{"compound": "ScAu2Sn", "space_group": "Fm-3m", "system": "(111) surface", "method": "r2SCAN meta-GGA", "E_vac − E_F [eV]": 4.83}
{"compound": "Co2FeSi", "space_group": "Fm-3m", "system": "(210) surface", "method": "r2SCAN meta-GGA", "E_vac − E_F [eV]": 4.45}
{"compound": "CaPb5", "space_group": "P4/mmm", "system": "(001) facet", "method": "r2SCAN meta-GGA", "E_vac − E_F [eV]": 3.69}
{"compound": "Zr5CoSb3", "space_group": "P63/mcm", "system": "(21-30) facet, non-spin-polarized", "method": "DFT (PBEsol)", "E_vac − E_F [eV]": 4.07}